| Compound | Symmetry | Method | Result |
|---|---|---|---|
| BaInCl₃ | P2₁/m, no. 11 | r2SCAN+rVV10 | conduction-band density-of-states effective mass 3.0 m_e; NC (300 K) 1.3e+20 cm⁻³; energy distance from the lowest conduction band to the next 0.29 eV; mh 4.6 m_e; mdh* 4.9 m_e; effective density of states in the valence band at room temperature 2.7e+20 cm⁻³ |
| Tl2BiPuS4 | P2/m | r2SCAN+rVV10 | E_above_hull 0.0 meV atom⁻¹; cohesive energy per atom 3.92 eV/atom; volumetric mass density 7.65 g/cm^3; DFT+SOC formation energy -0.922 eV/atom |